{"compound": "4H-SZn", "method": "LDA", "computed band gap [eV]": 1.90, "experiment": "band gap = 3.85 eV (4H)"}
{"compound": "ClFeMoS4", "space_group": "P4/nmm, No. 129", "method": "r2SCAN+rVV10", "lowest optical phonon frequency at Γ (imaginary shown as negative) [cm-1]": -114.8}
{"compound": "Ru-Fe-Al compound Ru2FeAl", "space_group": "Fm-3m, No. 225", "system": "↑↑↓↓", "method": "WC", "magnetization M [μ_B/atom]": 0.00}
{"compound": "Co-Ni-Sn compound CoNiSn", "space_group": "P-62m, No. 189", "method": "HSE06", "enthalpy of formation [eV/atom]": 0.35}